Crystal & Method & Result \\
\hline
oxygen adsorbed on Al(111) strained by +0.5% & PET-MAD (a learned potential) & E$_{ads}$(O) at 1/4 ML -5.42 eV; adsorption energy of oxygen on increasing the coverage from 1/4 to 1/2 ML -5.71 eV; differential O adsorption energy from 1/2 to 1 ML -6.10 eV; perpendicular O vibrational frequency at 1/4 ML 390 cm-1 \\
oxygen on Y(0001) & r2SCAN (our DFT code) & E$_{ads}$(O) at 1/4 ML -6.61 eV; adsorption energy of oxygen on increasing the coverage from 1/4 to 1/2 ML -6.61 eV; work-function change Δφ at 1/4 monolayer 0.16 eV; perpendicular O vibrational frequency at 1/4 ML 196 cm-1 \\
oxygen on a monolayer of Zn on Ru(0001) & r2SCAN (VASP) & E$_{ads}$(O) at 1/4 ML -2.03 eV; adsorption energy of oxygen on increasing the coverage from 1/4 to 1/2 ML -1.56 eV; differential O adsorption energy from 1/2 to 1 ML 0.445 eV; work-function change Δφ at 1/4 monolayer 0.72 eV; perpendicular O vibrational frequency at 1/4 ML 417 cm-1 \\
oxygen adsorbed on Cu(111) strained by +8% & BEEF-vdW (VASP) & E$_{ads}$(O) at 1/4 ML -1.57 eV; adsorption energy of oxygen on increasing the coverage from 1/4 to 1/2 ML -0.642 eV; differential O adsorption energy from 1/2 to 1 ML 0.686 eV; work-function change Δφ at 1/4 monolayer 0.77 eV; perpendicular O vibrational frequency at 1/4 ML 362 cm-1 \\
oxygen adsorbed on Re(0001) strained by +6.5% & PET-MAD (a learned potential) & E$_{ads}$(O) at 1/4 ML -5.26 eV; adsorption energy of oxygen on increasing the coverage from 1/4 to 1/2 ML -4.95 eV; differential O adsorption energy from 1/2 to 1 ML -4.10 eV; perpendicular O vibrational frequency at 1/4 ML 504 cm-1 \\
-2% strained Ir/Ir/Rh(111) slab with adsorbed O atoms & PET-MAD (a learned potential) & E$_{ads}$(O) at 1/4 ML -2.66 eV; adsorption energy of oxygen on increasing the coverage from 1/4 to 1/2 ML -2.22 eV; differential O adsorption energy from 1/2 to 1 ML -0.681 eV; perpendicular O vibrational frequency at 1/4 ML 542 cm-1 \\
O* on the Re monolayer of Re/W/V(110) with +3% applied strain & BEEF-vdW (Quantum ESPRESSO, free layers: 2, k points: 12, layers: 4) & E$_{ads}$(O) at 1/4 ML -3.18 eV; adsorption energy of oxygen on increasing the coverage from 1/4 to 1/2 ML -3.04 eV; differential O adsorption energy from 1/2 to 1 ML -2.47 eV; work-function change Δφ at 1/4 monolayer 0.19 eV; perpendicular O vibrational frequency at 1/4 ML 501 cm-1 \\
atomic oxygen on a Pd monolayer on Ni/Pd(111) at a strain of +1.5% & PET-MAD (a learned potential) & E$_{ads}$(O) at 1/4 ML -1.99 eV; adsorption energy of oxygen on increasing the coverage from 1/4 to 1/2 ML -1.52 eV; differential O adsorption energy from 1/2 to 1 ML -0.375 eV; perpendicular O vibrational frequency at 1/4 ML 430 cm-1 \\
atomic oxygen on an Ir monolayer on Ru/Ir(111) at a strain of +1% & the mean of r2SCAN and BEEF-vdW & E$_{ads}$(O) at 1/4 ML -1.54 eV; adsorption energy of oxygen on increasing the coverage from 1/4 to 1/2 ML -0.971 eV; differential O adsorption energy from 1/2 to 1 ML -0.134 eV; work-function change Δφ at 1/4 monolayer 0.09 eV; perpendicular O vibrational frequency at 1/4 ML 491 cm-1; ΔE$_{swap}$ of the top two layers with O adsorbed -0.19 eV per atom \\
O/Ni(111) adsorption system & BEEF-vdW (Quantum ESPRESSO) & E$_{ads}$(O) at 1/4 ML -2.23 eV; adsorption energy of oxygen on increasing the coverage from 1/4 to 1/2 ML -1.20 eV; work-function change Δφ at 1/4 monolayer 0.81 eV; perpendicular O vibrational frequency at 1/4 ML 485 cm-1 \\
O adlayer on a monolayer Pt film on the Au(111) substrate & the mean of r2SCAN and BEEF-vdW & E$_{ads}$(O) at 1/4 ML -1.51 eV; adsorption energy of oxygen on increasing the coverage from 1/4 to 1/2 ML -0.929 eV; differential O adsorption energy from 1/2 to 1 ML 0.363 eV; work-function change Δφ at 1/4 monolayer -0.08 eV; perpendicular O vibrational frequency at 1/4 ML 387 cm-1; ΔE$_{swap}$ of the top two layers with O adsorbed 0.39 eV per atom \\
O/Hf(0001) adsorption system & r2SCAN (our DFT code, free layers: 2, layers: 6) & E$_{ads}$(O) at 1/4 ML -6.42 eV; adsorption energy of oxygen on increasing the coverage from 1/4 to 1/2 ML -6.21 eV; differential O adsorption energy from 1/2 to 1 ML -5.49 eV; work-function change Δφ at 1/4 monolayer -0.38 eV; perpendicular O vibrational frequency at 1/4 ML 450 cm-1 \\
oxygen adsorbed on Sc(0001) strained by -4% & the mean of r2SCAN and BEEF-vdW & E$_{ads}$(O) at 1/4 ML -6.26 eV; adsorption energy of oxygen on increasing the coverage from 1/4 to 1/2 ML -6.29 eV; differential O adsorption energy from 1/2 to 1 ML -6.33 eV; work-function change Δφ at 1/4 monolayer 0.02 eV; perpendicular O vibrational frequency at 1/4 ML 343 cm-1; ΔE$_{swap}$ of the top two layers with O adsorbed 0.00 eV per atom \\
oxygen on a monolayer of Mo on Rh on Os(0001) & PET-MAD (a learned potential) & E$_{ads}$(O) at 1/4 ML -5.24 eV; adsorption energy of oxygen on increasing the coverage from 1/4 to 1/2 ML -5.15 eV; differential O adsorption energy from 1/2 to 1 ML -4.71 eV; perpendicular O vibrational frequency at 1/4 ML 523 cm-1 \\
O adlayer on a monolayer Ni film on the Cu(111) substrate & BEEF-vdW (Quantum ESPRESSO) & E$_{ads}$(O) at 1/4 ML -2.52 eV; adsorption energy of oxygen on increasing the coverage from 1/4 to 1/2 ML -1.62 eV; differential O adsorption energy from 1/2 to 1 ML -0.0863 eV; work-function change Δφ at 1/4 monolayer 0.51 eV \\
oxygen on Be(0001) at -2.6% strain & r2SCAN (our DFT code, free layers: 2, k points: 12, layers: 4) & E$_{ads}$(O) at 1/4 ML -3.83 eV; adsorption energy of oxygen on increasing the coverage from 1/4 to 1/2 ML -3.41 eV; differential O adsorption energy from 1/2 to 1 ML -0.565 eV; work-function change Δφ at 1/4 monolayer 0.26 eV \\
Re/Rh/Au(111) surface (one Re layer) with adsorbed oxygen & PET-MAD (a learned potential) & E$_{ads}$(O) at 1/4 ML -5.23 eV; adsorption energy of oxygen on increasing the coverage from 1/4 to 1/2 ML -4.98 eV; differential O adsorption energy from 1/2 to 1 ML -4.01 eV; perpendicular O vibrational frequency at 1/4 ML 479 cm-1 \\
oxygen adsorbed on Ir(111) strained by +4% & the mean of r2SCAN and BEEF-vdW & E$_{ads}$(O) at 1/4 ML -1.99 eV; adsorption energy of oxygen on increasing the coverage from 1/4 to 1/2 ML -1.44 eV; differential O adsorption energy from 1/2 to 1 ML -0.922 eV; work-function change Δφ at 1/4 monolayer 0.0054 eV; ΔE$_{swap}$ of the top two layers with O adsorbed 0.00 eV per atom \\